LaMoN3 (space group #63) by GGA-PBEsol → ΘD (elastic) 407.1 K